{"formula": "beta-Li3TaO4", "sg": "C2/c", "xc": "r2SCAN", "energy of the self-trapped electron level below the conduction band edge [eV]": 2.45, "self-trapping energy of the electron polaron [eV]": 1.01}
{"formula": "In2Zr5Te8", "sg": "C2/m", "xc": "r2SCAN+rVV10", "calculated bandgap energy [eV]": 0.00}
{"formula": "NaPt", "sg": "P4/mmm", "xc": "r2SCAN", "enthalpy of formation [eV per atom]": -0.18}
{"formula": "Fe2Ga", "sg": "P-3m1", "xc": "r2SCAN", "cell volume per atom [Å3/atom]": 12.4}
{"formula": "AuReN2", "sg": "R-3m", "xc": "r2SCAN", "net spin moment [μB/atom]": 0.00}
{"formula": "Th7Ni2O12", "sg": "#164", "xc": "r2SCAN", "bulk modulus [GPa]": 179}
{"formula": "In31CuP31At", "sg": "#160", "xc": "r2SCAN+rVV10", "shear elastic modulus [GPa]": 32, "E-modulus [GPa]": 84}
{"formula": "NaBiTi2O6", "sg": "Pmc21", "xc": "r2SCAN", "cell volume per atom [Å3/atom]": 11.6}
{"formula": "AlB3O6", "sg": "C2/m", "xc": "r2SCAN+rVV10", "net spin moment [μB/atom]": 0.00}
{"formula": "W4Bi8PbBa11O36", "sg": "#1", "xc": "HSE06", "calculated bandgap energy [eV]": 3.02}
{"formula": "Al3SbTe3", "sg": "#7", "xc": "HSE06", "calculated bandgap energy [eV]": 1.80}
{"formula": "SnBeMgO4", "sg": "#62", "xc": "HSE06", "calculated smallest direct band-gap energy Eg,dir [eV]": 4.88, "mass density [g/cc]": 5.16, "decomposition energy ΔEd (compound minus competing phases) [meV atom⁻¹]": -18}